{"formula": "ordered Ge0.5Si0.5O2", "sg": "Cmmm", "case": "+3% shear strain between [001] and [010]", "xc": "PET-OMAD-S (machine-learned potential)", "strain energy Es [meV atom⁻¹]": 3.819, "shear component of the stress tensor [GPa]": 4.706}